DFT results

AlB2-type yttrium diboride | DFT (PBE) | density of states within about 0.2 eV of the Fermi level: 0.317 states/eV per atom | mean Fermi velocity: 6.140 10⁵ m/s
niobium metal, (001) facet, film thickness 4.9 Å | DFT (PBEsol) | density of states within about 0.2 eV of the Fermi level: 0.922 states/eV per atom
Fe2PtPd (Pmmm), (110) surface, 6.5 Å film | DFT (PBEsol) | density of states within about 0.2 eV of the Fermi level: 0.858 states/eV per atom | spin polarisation near the Fermi level: -66.80 % | largest spin moment on one atom: 3.063 μB
orthorhombic nickel monosilicide (Pmmn), (110) facet, film thickness 8.8 Å | DFT (PBEsol) | density of states within about 0.2 eV of the Fermi level: 0.252 states/eV per atom
orthorhombic HfNiSi2 (Pmn21), (100) facet, film thickness 7.7 Å | DFT (r2SCAN) | density of states within about 0.2 eV of the Fermi level: 0.345 states/eV per atom
rhombohedral LaNi2Si (R-3m) | DFT (PBE) | density of states within about 0.2 eV of the Fermi level: 0.723 states/eV per atom | mean Fermi velocity: 4.253 10⁵ m/s
trigonal LiS4Ta2 (P-3m1) | DFT-LDA | density of states within about 0.2 eV of the Fermi level: 0.390 states/eV per atom
NbV, (010) film, about 14 Å thick ({110} on the underlying cubic axes), with Cr for the outermost V | DFT (PBE) | density of states within about 0.2 eV of the Fermi level: 1.407 states/eV per atom | spin polarisation near the Fermi level: 0.74 % | largest spin moment on one atom: 0.891 μB
anti-NiAs-type niobium mononitride, (10-10) facet, film thickness 10.3 Å | DFT (PBEsol) | density of states within about 0.2 eV of the Fermi level: 0.537 states/eV per atom
2H-lanthanum dibromide (P63/mmc) | DFT-LDA | density of states within about 0.2 eV of the Fermi level: 1.463 states/eV per atom
monoclinic ordered Hf0.5Ti0.5SSe (Pm), nanosheet, 1L | WC (remark: doubtful) | density of states within about 0.2 eV of the Fermi level: 0.100 states/eV per atom
cubic titanium (Fm-3m), (111) facet, film thickness 19.0 Å | revPBE | density of states within about 0.2 eV of the Fermi level: 1.822 states/eV per atom